DFT results

With r2SCAN, we obtain for CuAlTeS [Cc] an ε_∞ of 7.49, an ionic contribution to the dielectric constant of 2.00, a refractive index n of 2.74, a birefringence Δn of 0.015, a below-bandgap Fresnel reflectance of 0.216 and an electronic polarizability α_e of 14.7 Å³ per formula unit.
Calculations on electrons in SnGe2F8 [C2/m] with HSE06+SOC yield a S (600 K, doping 1e+18 cm⁻³) of -703 uV/K, a S (600 K, doping 1e+19 cm⁻³) of -504 uV/K, a S (600 K, doping 1e+20 cm⁻³) of -306 uV/K and a S (600 K, doping 1e+21 cm⁻³) of -115 uV/K.
Calculations on p-type carriers in NbOI3 [#5] with HSE06+SOC yield a S (300 K, doping 1e+18 cm⁻³) of 579 uV/K, a S (300 K, doping 1e+19 cm⁻³) of 384 uV/K, a S (300 K, doping 1e+20 cm⁻³) of 203 uV/K and a S (300 K, doping 1e+21 cm⁻³) of 40 uV/K.
Calculations on electrons in CsHoS2 [R-3m] with r²SCAN+SOC yield a S (600 K, doping 1e+18 cm⁻³) of -602 uV/K, a S (600 K, doping 1e+19 cm⁻³) of -404 uV/K, a S (600 K, doping 1e+20 cm⁻³) of -214 uV/K and a S (600 K, doping 1e+21 cm⁻³) of -70 uV/K.